DFT results

We ran rev-vdW-DF2 on ZrW2MoSe3S5 [Pm] (+1% uniaxial strain along [100], other dimensions held) and found that its density of states within about 0.4 eV of the Fermi level is 0.312 states/eV per atom, its energy relative to the unstrained cell is 1.014 meV/atom and its uniaxial stress, positive in tension is 1.760 GPa.
We ran r2SCAN on Fe6CoMn2Ni3 [P4mm] and found that its density of states within about 0.4 eV of the Fermi level is 0.785 states/eV per atom, its spin polarisation near the Fermi level is -27.01 % and its largest spin moment on one atom is 2.871 μB.
We ran PBEsol on Pd3Cd7 [Im-3m] (remark: doubtful) and found that its density of states within about 0.4 eV of the Fermi level is 0.399 states/eV per atom.
We ran r2SCAN on Ti3Fe3CN5 [P3m1] and found that its density of states within about 0.4 eV of the Fermi level is 0.500 states/eV per atom, its spin polarisation near the Fermi level is -58.30 % and its largest spin moment on one atom is 3.620 μB.
When V3Mo13 [Amm2] is calculated with HSE06, the density of states within about 0.4 eV of the Fermi level is 0.436 states/eV per atom.
When Au4Sn2BiSb [Fmmm] is calculated with LDA, the density of states within about 0.4 eV of the Fermi level is 0.460 states/eV per atom.
When Al8SiCN4S2 [Amm2] (under uniaxial strain of -4.5% in the [100] direction, other dimensions fixed) is calculated with r2SCAN, the density of states within about 0.4 eV of the Fermi level is 0.100 states/eV per atom and the uniaxial stress, positive in tension is -11.15 GPa.
When Re5S2Se4Te4 [P3m1] is calculated with rev-vdW-DF2, the density of states within about 0.4 eV of the Fermi level is 0.719 states/eV per atom.